First-principles data

At the RPBE//r2SCAN+rVV10 level, the etch reaction MnCl2(s) + 2 CH4(g) → Mn(CH3)2(g) + 2 HCl(g) of bulk crystalline MnCl2 (R-3m) (remark: only r2SCAN+rVV10 has a lab check's verdict) shows an energy change of the overall reaction per etched atom of 5.13 eV.
According to r2SCAN+rVV10, the reaction Ni* + 2 Cl* + N2H4(g) → Ni vacancy + NiCl2(N2H4)(g) at a top Ni atom (originally bonded to 5 Cl) on NiCl2(10-14) (1.44 nm² cell) (remark: not checked against measurements) has an energy change of the overall reaction per etched atom of 2.01 eV.